Simulation summary

| formula | space group | functional | remark | net magnetic moment μ [μ_B/atom] |
|---|---|---|---|---|
| ScTa2CoOs4B2 | P4/mbm | r2SCAN meta-GGA | the magnetic order is undecided | 0.00 |
| YVO4 | P21/c | r2SCAN meta-GGA | - | 0.00 |
| Sr4O3 | P4/nmm | r2SCAN meta-GGA | - | 0.01 |
| NbGe6 | P6/mmm | r2SCAN meta-GGA | - | 0.00 |
| Sr2TeO5 | C2/c | r2SCAN meta-GGA | - | 0.00 |
| Ba2MoN2 | Pnma | r2SCAN meta-GGA | - | 0.00 |
| ordered Zr0.5Ti0.5O2 | P2_1/c | r2SCAN meta-GGA | - | 0.00 |
| AuZn | P31m | r2SCAN meta-GGA | - | 0.00 |
| MgZnBeS3 | Cm | r²SCAN+rVV10 | - | 0.00 |
| BaV3Au | P4/nmm | r2SCAN meta-GGA | - | 0.00 |
| Co2ZrSe3 | P2_1/m | r²SCAN+rVV10 | - | 0.00 |
| SrRh2Se4 | Pnma | r2SCAN meta-GGA | - | 0.00 |
| Lu2NiO4 | P2_1 | r²SCAN+U | - | 0.00 |
| Ba2Sm2ZnMn2TiO11 | P1 | r²SCANh | 4f moments left out | 0.21 |
| Ag3ScZrTe5 | P-1 | r²SCAN+rVV10 | - | 0.00 |
| Sr9La6Al6Re4O35 | Immm | r2SCAN meta-GGA | - | 0.00 |
| Cu3SiO4 | I-42m | r²SCAN+U | - | 0.00 |
| TiVO4(NO3) | Pmmn | r²SCAN+rVV10 | - | 0.00 |
| Mn5PtAs2 | I4/mmm | r²SCAN+rVV10 | - | 0.44 |
| NaFe4N4 | I4/m | DFT (PBEsol) | - | 0.00 |
| BaCuB2O5 | C2 | r²SCAN+U | the magnetic order is undecided | 0.11 |
| Li5MgSbTe2 | Imm2 | r²SCAN+rVV10 | - | 0.00 |
| Mg3SiPN5 | P2_1/c | r²SCAN+rVV10 | - | 0.00 |
| TiPtCu2 | I4/mmm | r2SCAN meta-GGA | - | 0.00 |